{"compound": "Si on Al's site in a stack of amorphous Al2O3 between W(110) electrodes with 6.2 more O per nm²", "system": "interface 1, a-Al2O3 side, 3.1 Å from the electrode's surface plane, site bonded to 4 O, 8.8×10¹³ /cm²", "method": "r²SCAN", "remark": "one site in one model; not checked against measurements", "formation energy at the electrode's Fermi level (against Si and fcc Al) [eV]": 1.34}
{"compound": "low-density a-InGaZnO4 (ρ = 5.24 g/cm³)", "system": "Zn atom (bonded to 4 O; 3.76 Å from the defect) at interstitial H (charge +1; as a hydroxyl; nearest metals Ga at 2.3 Å, Zn at 2.6 Å, Zn at 2.8 Å, Ga at 3.3 Å and In at 3.5 Å)", "method": "HSE06 on r2SCAN geometries", "remark": "such values missed their lab check; a learned potential made the glass", "⁶⁷Zn NQCC (C_Q) [MHz]": -21.4}
{"compound": "bare Cu(111) surface", "system": "reaction C4H4N* + H2O → pyrrole + OH* at a full inhibitor layer of pyrrole (bound by pyrrole → C4H4N* + ½ H2; 4.0 per nm²), 1.48 nm² supercell, gas pressure 10 Pa", "method": "transition-state theory on optB88-vdW//r2SCAN+rVV10", "remark": "r2SCAN+rVV10 missed its lab check on layers' densities and losses", "log10 of the reverse rate constant in s⁻¹ at 250 °C": 12.1, "log10 of the probability of reaction per gas-surface collision at 250 °C": -4.4}
{"compound": "amorphous HfO2 with 6.7 OH/nm²", "system": "reaction O-[C3H9Si]* + HfCp(NMe2)3 → O-Hf(C5H5)(NMe2)2* + [C3H9Si]NMe2 (HfCp(NMe2)3 = (cyclopentadienyl)tris(dimethylamido)hafnium) at a full inhibitor layer of (dimethylamino)trimethylsilane (bound by SiMe3(NMe2) + H* → SiC3H9* + C2H7N; 2.5 per nm²), less one molecule per cell,, 1.19 nm² periodic slab model", "method": "r2SCAN+rVV10", "remark": "not checked against measurements; from a constrained structure, not a true saddle; one patch of a glass that a learned potential made; the true top may be higher", "apparent barrier (transition state vs. separated reactants) [eV]": 0.77, "barrier height measured from the adsorbed state [eV]": 1.90}
{"compound": "r-TiO2 (rutile phase)", "system": "(110)-oriented film under -1% biaxial strain, space group Imma", "method": "DD-PBE0 on r2SCAN+rVV10 geometries", "remark": "not checked against measurements", "computed energy band gap [eV]": 3.06}
{"compound": "amorphous Ga-Zn oxide (Ga:Zn = 1:2)", "system": "O atom (neighbours Zn at 1.89 Å (which has 4 O), Zn at 1.98 Å (4 O), Ga at 2.01 Å (4 O), Zn at 2.12 Å (4 O); 2.99 Å from the defect) at an O vacancy (charge +1; the missing O was bonded to 1 Ga and 3 Zn; nearest metals Ga at 2.0 Å, Zn at 2.1 Å, Zn at 2.3 Å, Zn at 2.4 Å and Zn at 3.5 Å)", "method": "LAK on r2SCAN geometries", "remark": "a learned potential made the glass; this form is never the stable one in HSE06", "s-projected atomic spin population (PAW sphere) [electrons]": 0.007, "p-orbital spin population in the atom's PAW sphere [electrons]": 0.040}
{"compound": "clean MgO(100)", "system": "Hf atom (bonded to 4 Cl, and to O of the surface) of intact adsorbed HfCl4, adsorption density 0.71 nm⁻²", "method": "PBEsol ΔSCF on r2SCAN+rVV10 geometries", "remark": "not checked against measurements; a bond of the surface opens; less sure, as electrons probably drifted into a level that the hole pulls down; less sure for a transition metal in a compound", "XPS chemical shift of Hf 4f7/2 vs. Hf bonded to 4 Cl in HfCl4(g) [eV]": -2.48}
{"compound": "clean Si(001)-(2×1) surface", "system": "reaction Ge2H6(g) → Ge2H5* + H* (dissociative adsorption; Ge2H5 goes to the Ge atom and H to the Si atom) at neighbouring atoms of two dimers in one row (bare Si and bare Ge), 2.36 nm² simulation cell", "method": "r2SCAN+rVV10", "d(Ge-Ge) of the new bond, product [angstrom]": 2.43, "interatomic distance of the newly created H-Si bond in the reaction product [angstrom]": 1.50}
{"compound": "CH3Br(ads) on TiN(100) with N/Ti termination", "method": "rev-vdW-DF2", "nearest surface Ti distance from adsorbate Br [angstrom]": 2.89, "intra-adsorbate C–H bond length [angstrom]": 1.09, "intra-adsorbate C–Br bond length [angstrom]": 1.97}
{"compound": "surface reaction SiCl3_ads → SiCl2_ads + Cl_ads on CoSi2(110), Co/Si termination", "method": "harmonic transition-state theory on r2SCAN+rVV10//rev-vdW-DF2", "remark": "the same calculation in rev-vdW-DF2 missed its lab check on barriers", "log₁₀ of the forward rate constant k_f (s⁻¹) at 200 °C": 11.2, "log₁₀ of the forward rate constant k_f (s⁻¹) at 300 °C": 11.4, "log₁₀ of the forward rate constant k_f (s⁻¹) at 400 °C": 11.6, "log10 of the reverse rate constant in s⁻¹ at 300 °C, per site at unit coverages": 10.5}
{"compound": "Ti5Si3", "space_group": "P63/mcm", "system": "substitutional C impurity at the Si site (C_Si)", "method": "r²SCAN", "point-defect relaxation volume from a 192-site supercell calculation [Å³]": -11.2, "separation between the defect atom and its nearest Ti neighbour [angstrom]": 2.26, "off-center displacement of the C defect atom [angstrom]": 0.23}
{"compound": "pristine Mo(110)", "system": "surface Mo atom (bonded to H and 10 Mo, and to C and Ga of the adsorbate; 0.1 Å above the adsorbate-free surface's top heavy atom; one of 2 alike) beside intact adsorbed GaEt3, adsorption density 0.89 nm⁻²", "method": "RPBE ΔSCF on r2SCAN+rVV10 geometries", "remark": "its lab check passed, but had no case like this; at best metastable, as a reacted form is lower", "Mo 3d5/2 core-level binding energy relative to E_F (calibrated against one experimental peak) [eV]": 227.80, "Mo 3d5/2 binding energy shift relative to the substrate peak [eV]": -0.10}
{"compound": "free-standing SnO2 in the rutile structure (P42/mnm, (100) slab, thickness = 6 cation layers)", "system": "no adsorbates", "method": "r2SCAN+rVV10", "remark": "not checked against measurements", "out-of-plane distance between metal-ion layers 1 and 2, numbered from each free surface and averaged over the two [angstrom]": 2.404, "out-of-plane distance between metal-ion layers 2 and 3, numbered from each free surface and averaged over the two [angstrom]": 2.380, "out-of-plane distance between metal-ion layers 3 and 4, numbered from each free surface and averaged over the two [angstrom]": 2.382}
{"compound": "C2H6 adsorbed on bare RuAl(110)", "system": "coverage 1.00 per nm², intact", "method": "r2SCAN+rVV10", "adsorption-induced deformation energy of the surface [eV]": 0.01, "E(adsorbate in adsorbed geometry) − E(relaxed free adsorbate) [eV]": 0.03, "interaction energy of the strained adsorbate and surface in the distortion/interaction analysis [eV]": -0.49, "non-local dispersion part of the adsorption energy [eV]": -0.23}
{"compound": "TaN", "space_group": "P-6m2", "system": "free-standing 0.51 nm thick (10-10) film, 4 atomic layers, unlike faces with the top one Ta-terminated", "method": "RPBE on rescaled r2SCAN geometries", "remark": "this method missed its lab check on elements' work functions", "average work function of the top and bottom surfaces [eV]": 5.34}
{"compound": "amorphous phase of In-Ga-Zn-O with 3:1:2 cation stoichiometry", "system": "O atom (bonded to 3 In; to 4 In without the defect; 1.53 Å from the defect) at interstitial H (charge +1; as a hydroxyl; nearest metals Zn at 2.3 Å, Zn at 2.3 Å, Zn at 2.5 Å, In at 2.6 Å and In at 2.7 Å)", "method": "r²SCAN", "remark": "such values missed their lab check; a learned potential made the glass; the sign means little, as η is near 1", "nuclear quadrupole coupling constant C_Q of ¹⁷O [MHz]": 2.77, "electric field gradient asymmetry parameter": 0.90}